Simulation summary

1. amorphous InGaZnO4, In atom (neighbours O at 2.09, 2.17, 2.25, 2.26 and 2.50 Å; nearest metal Zn at 3.22 Å; 2.15 Å from the defect) with the most spin in its sphere at an O vacancy with one H 4.1 Å away (charge 0; as H on metal; the missing O was bonded to 2 In, 1 Ga and 1 Zn; the metals nearest to the vacant site are In at 1.9 Å, In at 2.1 Å, Zn at 2.2 Å, Ga at 3.3 Å and Ga at 3.4 Å): HSE06 on r2SCAN geometries (remark: not checked against measurements; a learned potential made the glass; it may ionize in a larger cell; this method's Ga and In couplings were 30 to 70% too small in two measured radicals; the isotropic part lacks core polarization; this form is never the stable one in HSE06) isotropic ¹¹⁵In hyperfine coupling 3836 MHz, principal ¹¹⁵In hyperfine value (smallest in size) 3752 MHz, principal ¹¹⁵In hyperfine value (middle in size) 3753 MHz, principal ¹¹⁵In hyperfine value (largest in size) 4004 MHz
2. cubic C (Fd-3m), pair made of substitutional Ge and substitutional Mg, net spin 1 μB at charge +1 and 0 μB at charge 0: r2SCAN meta-GGA (remark: it has rearranged away from the named sites; this method missed its lab check) transition level above valence band (+1/0) 0.21 eV, transition level below conduction band (+1/0) 4.15 eV
3. amorphous Ga-Zn oxide (Ga:Zn = 5:1), Ga atom (bonded to 4 O; 2.92 Å from the defect) at an O vacancy holding two H (charge 0; as two H on metals; the missing O was bonded to 3 Ga; nearest metals Ga at 1.7 Å, Ga at 1.9 Å, Ga at 2.0 Å, Ga at 3.2 Å and Zn at 3.2 Å): LAK on r2SCAN geometries (remark: such values missed their lab check; a learned potential made the glass; includes a lasting rearrangement of the glass) quadrupole coupling C_Q of ⁷¹Ga 26.7 MHz
4. α-cristobalite SiO2(101) with 2.4 OSiMe3 and 2.4 OH per nm², O atom (in O2S; bonded to S, and to Si of the surface) of reacted SO2 (turned into CH3O2S (with CH3 from the slab, on Si)), coverage 0.61 per nm²: r2SCAN ΔSCF on r2SCAN+rVV10 geometries (remark: its lab check passed, but had no case like this; one of several forms of this termination; other products may be lower) core-level O 1s binding energy (from the vacuum level of the adsorbate-free surface, calibrated to one measured line) 537.03 eV, core-level O 1s binding-energy shift (relative to the substrate's own line) -0.24 eV, initial-state part of the O 1s shift (relative to the substrate's own line) 0.18 eV, final-state (screening) part of the O 1s shift (relative to the substrate's own line) -0.42 eV
5. the reaction Al(CH3CH(CH2)CH3)3I* → Al(CH3CH(CH2)CH3)3* + I* on Al-terminated D023-ZrAl3(110): harmonic transition-state theory on optB88-vdW//rev-vdW-DF2 (remark: the same calculation in rev-vdW-DF2 missed its lab check on barriers; an adsorbate has partly split; a reactant or product has no intact minimum) log10 of the forward rate constant in s⁻¹ (200 °C) 6.3, log10 of the forward rate constant in s⁻¹ (300 °C) 7.3, log10 of the forward rate constant in s⁻¹ (400 °C) 8.0
6. the reaction CH3CH(CH3)NC(CH3)N* → CH3CH(CH3)NCCH3* + N* on Al/Cu-terminated θ-CuAl2(101): RPBE//rev-vdW-DF2 (remark: not checked against measurements; the surface itself rearranges) reaction energy (each species adsorbed separately) 0.29 eV
7. Ti(C6H6)2/C54-TiSi2(111) (Si termination, I precoverage 5.5 nm⁻²), 1.82 nm² cell: rev-vdW-DF2 (remark: this method missed its lab check on clean surfaces; it binds differently on the clean surface) change in adsorption energy from the clean surface (positive if weaker) -0.12 eV
8. the reaction AlH3(N(CH3)3)* → AlH3* + N(CH3)3* on Al/Ni-terminated NiAl(110) precovered with 1.2 iPr-amd per nm², 1.64 nm² cell, iPr-amd: N,N'-diisopropylacetamidinate: r2SCAN+rVV10//rev-vdW-DF2 (remark: the same calculation in rev-vdW-DF2 missed its lab check on clean surfaces' barriers; only an estimate, as no saddle converged) activation barrier from the adsorbed reactant 0.87 eV, energy of the transition state relative to the gas-phase reactant -1.06 eV
9. (2×1)-reconstructed Si(100) surface with each dimer atom capped by a single H, band of the symmetric C-H stretch of CH3 bonded to C (mixed with the antisymmetric C-H stretch of CH3 bonded to O; 2 modes per cell) at the reacting site after the step Si-H* + Hf(MeCp)2Me(OMe) → Si-Hf(MeCp)2(OMe)* + CH4, 1.2 nm² cell: rev-vdW-DF2 (remark: the product may have lower forms) harmonic wavenumber (intensity-weighted mean) 2934 cm-1
10. amorphous In-Ga-Zn-O (In:Ga:Zn = 1:1:2), Zn atom (with a share of the trapped electrons; neighbours O at 1.97, 2.05 and 2.12 Å; nearest metal In at 2.60 Å; 2.46 Å from the defect) at interstitial H (charge -1; as a hydroxyl; nearest metals Zn at 2.5 Å, Zn at 2.5 Å, Zn at 2.7 Å, Ga at 2.8 Å and In at 3.1 Å): LAK ΔSCF on r2SCAN geometries (remark: not checked against measurements; a learned potential made the glass; it may ionize in a larger cell; metals trap two of the electrons, and in HSE06 such forms are almost never as stable as charge +1; includes a lasting rearrangement of the glass; without the cell's charged background, about 0.2 eV higher per unit of positive charge) core-level Zn 2p binding-energy shift (relative to its element's mean in the defect-free film) -0.57 eV
11. HfZrO4 (P-1), Er replacing Zr, an ordered alloy: DD-RSH-CAM (remark: a charge may not be stable; a further charge may be stable; this method missed its lab check) highest stable charge 1 e
12. amorphous In-Ga-Zn-O (In:Ga:Zn = 1:4:1), Ga atom (neighbours O at 1.86, 1.87, 1.95 and 2.17 Å; H at 1.75 Å; nearest metal Ga at 2.93 Å; 1.75 Å from the defect) at an O vacancy holding one H (charge +1; as H on metal; the missing O was bonded to 1 In, 1 Ga and 1 Zn; nearest metals Ga at 1.9 Å, In at 2.2 Å, Zn at 2.2 Å, Ga at 3.4 Å and Ga at 3.6 Å): r2SCAN meta-GGA (remark: such values missed their lab check; a learned potential made the glass) quadrupole coupling C_Q of ⁷¹Ga 22.2 MHz, field-gradient asymmetry η 0.78
13. reaction MoHCp(CO)3* + O* → MoH(cyclo[CCHCHCHCH])(CO)3* + OH* on Mo(110) precovered with 11.4 O per nm², 1.75 nm² cell: harmonic transition-state theory on rev-vdW-DF2 (remark: this method missed its lab check on clean surfaces' barriers; a bond is so stretched that an adsorbate may be little more than its pieces; it may split as it lands; the layer rearranges into a lower form than its reference; the layer has a lower arrangement that the search missed; the barrier may be far too high, as the path may not begin at the reactant's lowest pose; the layer rearranges into a higher form than its reference, and a lower one may exist; may be too fast, as any rise to the separated fragments isn't counted) log10 of the forward rate constant in s⁻¹ (200 °C, per site at unit coverages) -12.4, log10 of the forward rate constant in s⁻¹ (300 °C, per site at unit coverages) -8.1, log10 of the forward rate constant in s⁻¹ (400 °C, per site at unit coverages) -5.0
14. amorphous In-Ga oxide (In:Ga = 3:1), In atom (bonded to 6 O; 3.49 Å from the defect) at interstitial H (charge +1; as a hydroxyl; nearest metals In at 2.5 Å, In at 2.7 Å, In at 2.9 Å, In at 3.2 Å and In at 3.3 Å): LAK on r2SCAN geometries (remark: such values missed their lab check, which had only other elements; a learned potential made the glass) quadrupole coupling C_Q of ¹¹⁵In 187 MHz
15. MnCl2(10-14), reaction Mn(NMe2)* + Cl* → Mn vacancy + MnCl(NMe2)(g) at a top Mn atom (originally bonded to 5 Cl), 1.58 nm² cell: ωB97M-V//r2SCAN+rVV10 (remark: not checked against measurements) desorption energy of the etch product 3.49 eV
16. hexagonal Re (P6_3/mmc), in shear on (0001) along [2-1-10], other stresses relaxed: r2SCAN meta-GGA (remark: in r2SCAN the structure is unstable, or nearly so, even before it's strained) volume change (at 1.4% shear strain) 0.0 %, volume change (at 3.5% shear strain) 0.1 %, volume change (at 7% shear strain) 0.3 %, volume change (at 10.5% shear strain) 0.5 %, volume change (at 12.2% shear strain) 0.7 %, volume change (at 13% shear strain) 0.7 %